Simulation summary

Li4MgReO6 in C2 by DFT-HSE06 -> calculated least direct gap 1.75 eV
CuAlTeS in Cc by DFT-r2SCAN -> r2SCAN gap without the coupling 1.82 eV
KCr(SeO4)2 in C2/m by DFT-r2SCAN -> energy above hull 0.0 meV/atom, cohesive energy 3.99 eV/atom, density 3.57 g/cm³
ordered Ba0.6Sr0.4 in P21/m by DFT-r2SCAN -> formation energy 0.01 eV per atom
ThRuAl in Pnma by DFT-r2SCAN -> absorption of a small sphere in water (400 to 700 nm) 11 μm²/μm³, absorption of a small sphere in water (700 to 1350 nm) 3.5 μm²/μm³
Sc6RhPd5 in Cmmm by DFT-r2SCAN -> states at the Fermi level per eV per atom of its element (Sc 3d) 0.61, states at the Fermi level per eV per atom of its element (Rh 4d) 0.35, states at the Fermi level per eV per atom of its element (Pd 4d) 0.20
Rb2NaTmCl6 in Fm-3m by r2SCAN+rVV10 -> shear modulus 14.2 GPa, Young's modulus 36.0 GPa, Poisson ratio 0.26, density 3.34 g/cm³, hydrostatic bulk modulus 25.5 GPa, universal anisotropy index 0.77
Tl3LaO6 in P21/m by r2SCAN shifted to the HSE06 gap -> calculated onset above band gap 0.22 eV, onset of direct absorption at 10 per μm 2.56 eV, direct absorption at 589 nm 4.5 per μm, efficiency of an ideal solar cell 0.5 μm thick by direct absorption 24.7 %